We ran r2SCAN with spin–orbit coupling on p-type carriers in CaMoN₃ (C2/m) (remark: The undoped crystal's own electrons and holes change the coefficient by 10 μV/K or more up to 10¹⁹ per cm³ at 900 K, and the second set's often at heavier doping and lower temperature too. Those values hang on the gap, and on giving electrons and holes the same relaxation time. r2SCAN usually makes a gap too narrow. HSE06 gives these bands a gap of 1.73 eV) and found that its Seebeck coefficient at 300 K and a carrier concentration of 1e+18 cm⁻³ is 779 μV K⁻¹, its Seebeck coefficient at 300 K and a carrier concentration of 1e+19 cm⁻³ is 581 μV K⁻¹, its Seebeck coefficient at 300 K and a carrier concentration of 1e+20 cm⁻³ is 382 μV K⁻¹ and its Seebeck coefficient at 300 K and a carrier concentration of 1e+21 cm⁻³ is 183 μV K⁻¹.
When electrons in the conduction band of Ba(N₃)Cl (P2₁/m) is calculated with HSE06 with spin–orbit coupling, the Seebeck coefficient at 300 K and a carrier concentration of 1e+18 cm⁻³ is -499 μV K⁻¹, the Seebeck coefficient at 300 K and a carrier concentration of 1e+19 cm⁻³ is -303 μV K⁻¹, the Seebeck coefficient at 300 K and a carrier concentration of 1e+20 cm⁻³ is -128 μV K⁻¹ and the Seebeck coefficient at 300 K and a carrier concentration of 1e+21 cm⁻³ is -27 μV K⁻¹.